{"compound": "CsHBrI", "space_group": "Pm", "method": "r²SCAN", "cell volume per atom [A^3/atom]": 43}